| Compound | Symmetry | Theory | abs(P(EF)) [%] |
|---|---|---|---|
| FeV2S4 | C2/m | r2SCAN | 0.0 |
| EuMn₂Si₂ (europium manganese silicide) | I4/mmm, tetragonal | r2SCAN | 27 |